| compound | space group | system | method | remark | result |
|---|---|---|---|---|---|
| ZrIn2Ga | I4/mmm | (100)-oriented surface, film thickness 6.1 Å | DFT (r2SCAN) | - | surface energy 1.30 J/m2 |
| La7Rh3 | P6_3mc | - | optB88-vdW | - | computed gap between filled and empty levels 0.000 eV |
| wolframite nickel tungstate | - | (110)-oriented surface, film thickness 10.6 Å | LDA+U | not the ground state | largest spin moment on one atom 1.691 μB |
| Au6In2Sn | C2/m | neutral indium antisite on the gold site (next to 5 Au, 4 In and 1 Sn), 27-atom supercell, elemental reference states | PET-OMat-S (machine-learned potential) | - | defect formation energy 0.06 eV |
| CoPt2O6 | P-31m | - | DFT (r2SCAN) | - | lattice constant a 5.125 Å; lattice constant c 4.145 Å; density 9.602 g/cm³; mean distance to the nearest neighbour 1.993 Å; shortest distance between two atoms 1.989 Å |
| Pd2CuSn | P4/mmm | neutral Pd-on-Sn antisite, 32-atom cell, from the pure elements | AM05 | doubtful: it includes the strain energy of another functional's geometry | defect formation energy 0.58 eV |
| MgHgZn2S4 | I-42m | - | hybrid DFT (HSE06) | - | computed widest gap near the Fermi level 2.672 eV; computed gap between filled and empty levels 2.672 eV |
| BaRu2Ge2 | Fddd | (100)-oriented surface, film thickness 7.9 Å | DFT-PBEsol | - | work function 3.78 eV |
| Rh5Ga2Ge | Pbam | neutral gallium antisite on the rhodium site (next to 4 Ga, 1 Ge and 8 Rh), 32-atom supercell, elemental reference states | hybrid DFT (HSE06) | doubtful: it includes the strain energy of another functional's geometry | defect formation energy -0.17 eV |
| SrSn2Se3 | P-3m1 | - | SevenNet-0 (machine-learned potential) | - | lowest optical phonon at the zone centre (negative if imaginary) -30.95 cm⁻¹ |
| ZnGePAs | Cc | - | DFT-PBEsol | without LO-TO splitting | top optical phonon 369 cm-1 |
| Sc3Pt3CuGe2 | P-62m | (10-10)-oriented surface, film thickness 22.7 Å | DFT-PBEsol | - | work function 3.93 eV |
| SrBiO2Br | P2_1/m | (010)-oriented surface, film thickness 4.2 Å | hybrid DFT (HSE06) | - | mean distance to the nearest neighbour 2.321 Å; distance between the film's outermost nuclei 2.826 Å; shortest distance between two atoms 2.026 Å |
| BaInO3 | Pm-3m | neutral barium antisite on the indium site, 35 atoms/cell | r²SCAN+SOC | - | density of states within about 0.4 eV of the Fermi level 0.613 states/eV per atom |
| Li2BaCaP2 | P-3m1 | cesium replacing barium, site fraction 1/4 | vdW-DF3-opt1 | - | substitution energy 2.32 eV |
| Nb2CrMn3Ru6 | C2/m | - | DFT-PBEsol | - | net moment 1.05 μB/atom |
| Mo2S2SeTe | C2/m | - | rVV10 | - | bulk modulus 48 GPa |
| K4RuN6O12 | R-3 | neutral potassium-site vacancy (site 2 of 2), 46 atoms/cell | HLE17 | - | net spin moment of the cell 1 μB |
| TaMn2Ge | P4/mmm | gallium replacing germanium, Ga doping level: 25% | HISS | doubtful: the cells may be in different spin or electronic states, so their differences needn't come from the stated change | density of states within about 0.4 eV of the Fermi level 0.278 states/eV per atom; spin polarisation near the Fermi level 39.22 %; net spin moment of the cell 19.6 μB; largest spin moment on one atom 3.326 μB |
| In5Ga2As2Sb5 | R3m | neutral indium-site vacancy (site 4 of 5), 42-atom supercell, elemental reference states | DFT-PBEsol | doubtful: it relaxed to a cell whose proportions differ from the given one's by over 8% | defect formation energy 1.86 eV |
| In4P2AsSb | Cm | C substituting for As (site 2 of 2), 1 in 6 | DFT-PBEsol | - | substitution energy 2.81 eV |
| MoPt2 | Immm | (110)-oriented surface, film thickness 13.5 Å | r²SCAN+SOC | - | density of states within about 0.2 eV of the Fermi level 0.693 states/eV per atom |
| Ba3Sr | P-6m2 | cesium replacing barium (next to 12 Ba), site fraction 1/27 | DFT (r2SCAN) | - | lattice constant a 4.470 Å; lattice constant c 14.82 Å; mean distance from the doped site to its 12 nearest neighbours 4.572 Å; change in volume per atom 1.290 % |
| Mg2Cd3SSe4 | R3m | - | hybrid DFT (HSE06) | - | computed smallest direct gap 2.018 eV |
| In3Al2N3P2 | Cm | - | r²SCAN+SOC | - | computed gap between filled and empty levels 0.054 eV |
| GaS2 | P-1 | two-dimensional crystal, 1-layer | rSCAN | - | ionization energy 5.27 eV |
| Ru4Al5Ge | Cmmm | - | PBEsol+DMFT | - | largest lasting moment of a d shell in the paramagnet 0.033 μB; largest instantaneous moment of a d shell 1.381 μB; mass enhancement of the quasiparticles 1.062 |
| BaIrRhB2 | I-4m2 | neutral native iridium interstitial, 25-atom supercell, elemental reference states | DFT (LDA) | doubtful: it includes the strain energy of another functional's geometry | defect formation energy 0.01 eV |
| Pb2SnSe2Te | P-3m1 | chlorine replacing tellurium, site fraction 1/4 | mBEEF | - | substitution energy -0.55 eV |
| Mn2Pd9Al | P4/mmm | neutral palladium-site vacancy (site 1 of 4), 48 atoms/cell | DFT-PBEsol | - | mean outward shift of the defect site's first shell of neighbours -0.056 Å; largest shift of a host atom 0.095 Å |
| Cs2MnCl6 | Fm-3m | (110)-oriented surface, film thickness 10.7 Å | WC | - | ionization energy 6.43 eV |
| Zr2WGe2 | P4/mbm | - | BLYP | - | computed band gap 0.00 eV |